Calculated properties

Y-Sc-Cu compound Y3ScCu4 in P4/mmm, V_{Y}⁰, Wyckoff position 2g (0, 0, 0.26), Y-rich limit by r2SCAN meta-GGA -> energy of formation 1.92 eV
K2ReOCl5 in Pnma, (001) facet, top layer Cl, then O, Cl and Cl, from the bulk band edges by r2SCAN+rVV10 -> electron affinity (EA) 4.60 eV
YAg(CO3)2 in C2/c, (001) facet, top layer O, then O and CO, from the bulk band edges by r2SCAN meta-GGA -> electron affinity (EA) 3.49 eV
BaY4S6 in Cmcm, (130) surface, ending in Ba (out of BaS) over S (out of BaS) and 2 S by r2SCAN meta-GGA -> out-of-plane displacement of outer barium atoms (positive away from the slab centre) 0.03 Å
Na2CaZrSi2O7F2 in P21/c, Al on Si's site, site 4e at 0.35 0.62 0.83 by r2SCAN with HSE06 band edges (remark: further charges may be stable) -> acceptor level (0/1-) above Ev 1.81 eV, acceptor level (0/1-) below Ec 4.93 eV
C24H24Cl6Cu2N4O8 in P-1, (001) surface, ending in H (out of CuO2H3) over C, N, H (out of CH), CCl, half a plane of H and N, from the bulk band edges by r2SCAN+rVV10 -> electron affinity (EA) 3.78 eV
ZnAl2GeN4 in I-42m, Si_{Al} by HSE06 hybrid DFT -> donor level (1+/0) above Ev 4.18 eV, donor level (1+/0) below Ec 0.05 eV
diamond (C), Al_{C}-S_{C} pair by r2SCAN meta-GGA -> lowest energy found relative to the nearest-neighbour configuration for defects 2.52 Å apart in charge state +1 0.33 eV, lowest energy found relative to the nearest-neighbour configuration for defects 2.95 Å apart in charge state +1 0.82 eV, lowest energy found relative to the nearest-neighbour configuration for defects 3.56 Å apart in charge state +1 1.12 eV